{"formula": "KCuBi2S4", "sg": "P21", "xc": "DSH+SOC", "computed widest gap near the Fermi level [eV]": 0.932, "computed gap between filled and empty levels [eV]": 0.932}
{"formula": "Ga3AlAs4", "sg": "R3m", "case": "neutral Ga vacancy (site 6 of 6), 48-atom cell", "xc": "HSE", "computed widest gap near the Fermi level [eV]": 0.603, "computed gap between filled and empty levels [eV]": 0.000, "experimental value": "Ga0.75Al0.25As (alloy, F-43m): band gap = 1.81 eV (film, 300 K, direct, reflectivity)"}
{"formula": "YInSe3", "sg": "P3m1", "case": "H_i^0 defect, 35-atom simulation cell", "xc": "SCAN+rVV10", "computed widest gap near the Fermi level [eV]": 0.754, "computed gap between filled and empty levels [eV]": 0.000}
{"formula": "Ni2VPO7", "sg": "Cm", "case": "neutral vanadium antisite on the nickel site, 33-atom simulation cell", "xc": "HISS", "computed widest gap near the Fermi level [eV]": 3.295, "computed gap between filled and empty levels [eV]": 3.295, "net spin moment of the cell [μB]": 13, "largest spin moment on one atom [μB]": 1.795}
{"formula": "MgCdHgS3", "sg": "P3m1", "case": "Cu_Hg defect (site 2 of 2), 1-in-6 replacement", "xc": "HSE", "remark": "doubtful: the k-mesh, or the interpolation on it, may be too coarse", "computed widest gap near the Fermi level [eV]": 1.429, "net spin moment of the cell [μB]": 0.000, "largest spin moment on one atom [μB]": 0.000}
{"formula": "LiNbO3-type zinc metatitanate", "sg": "R3c", "case": "As_O defect, 1-in-24 replacement", "xc": "r2SCAN+rVV10", "computed widest gap near the Fermi level [eV]": 0.849, "computed gap between filled and empty levels [eV]": 0.849, "experimental value": "undoped ZnTiO3 (R-3): band gap = 3.1 eV"}
{"formula": "Mo4Se5Te3", "sg": "Cm", "xc": "rVV10", "computed widest gap near the Fermi level [eV]": 0.656, "computed gap between filled and empty levels [eV]": 0.656}
{"formula": "Cd4Se3Te", "sg": "Amm2", "case": "v_Se^0 defect (site 2 of 2), 32-atom simulation cell", "xc": "HSE", "computed widest gap near the Fermi level [eV]": 1.671, "computed gap between filled and empty levels [eV]": 1.671}
{"formula": "Ge7Si", "sg": "P21/m", "case": "Si_Ge^0 defect (site 5 of 7), 64-atom simulation cell", "xc": "r²SCAN", "computed widest gap near the Fermi level [eV]": 0.213, "computed gap between filled and empty levels [eV]": 0.213}
{"formula": "K2Sn2S5", "sg": "C2/c", "case": "Se_S defect (site 1 of 3), 1-in-20 replacement", "xc": "HSE03", "computed widest gap near the Fermi level [eV]": 2.187, "computed gap between filled and empty levels [eV]": 2.187, "experimental value": "undoped K2Sn2S5 (monoclinic, C2/c): band gap = 2.36 eV"}
{"formula": "In2AlP3", "sg": "P3m1", "xc": "HSE", "computed widest gap near the Fermi level [eV]": 2.026, "computed gap between filled and empty levels [eV]": 2.026}
{"formula": "Pb6SSeTe4", "sg": "P1", "xc": "HSE", "computed widest gap near the Fermi level [eV]": 0.831, "computed gap between filled and empty levels [eV]": 0.831}